Computed values

r²SCAN run on AgAc2LiO4 in P-1, no. 2 finished: computed band gap E_g = 2.53 eV
G0W0 with spin-orbit coupling run on GaZnPS in R3m, no. 160 finished: computed band gap E_g = 2.98 eV
HSE run on CsAg in Pm-3m finished: computed band gap E_g = 0.00 eV
HSE run on SnRb2Te3 in P-1, no. 2 finished: computed band gap E_g = 1.78 eV